{"compound": "gaseous OsO2", "method": "ωB97M(2)//PBE0-D3(BJ)", "broken-symmetry singlet–triplet energy difference, E(BS singlet) − E(triplet) [kJ mol⁻¹]": 24.5}
{"compound": "gaseous MoF4", "method": "PBE0-D3(BJ)", "broken-symmetry singlet–triplet energy difference, E(BS singlet) − E(triplet) [kJ mol⁻¹]": 40.0}
{"compound": "gaseous PtO", "method": "PBE0-D3(BJ)", "energy of the broken-symmetry singlet relative to the triplet [kJ/mol]": 32.3}
{"compound": "gaseous ReCl5", "method": "ωB97M-V//PBE0-D3(BJ)", "broken-symmetry singlet–triplet energy difference, E(BS singlet) − E(triplet) [kJ mol⁻¹]": 30.5}
{"compound": "gaseous NbBr3", "method": "ωB97M(2)//PBE0-D3(BJ)", "broken-symmetry singlet–triplet energy difference, E(BS singlet) − E(triplet) [kJ mol⁻¹]": 22.4}
{"compound": "gaseous NbF3", "method": "ωB97M(2)//PBE0-D3(BJ)", "remark": "a ground state's spin is unsure", "broken-symmetry singlet–triplet energy difference, E(BS singlet) − E(triplet) [kJ mol⁻¹]": 10.4}
{"compound": "gaseous TaH3", "method": "ωB97M(2)//PBE0-D3(BJ)", "remark": "spin-orbit coupling is treated only roughly", "broken-symmetry singlet–triplet energy difference, E(BS singlet) − E(triplet) [kJ mol⁻¹]": 25.8}
{"compound": "gaseous MoH4", "method": "r2SCAN-D4//PBE0-D3(BJ)", "broken-symmetry singlet–triplet energy difference, E(BS singlet) − E(triplet) [kJ mol⁻¹]": 52.1}